DFT results

## Ta2AlC MAX phase (P63/mmc)
r2SCAN+SOC results
density of states within about 0.2 eV of the Fermi energy: 0.335 states/eV per atom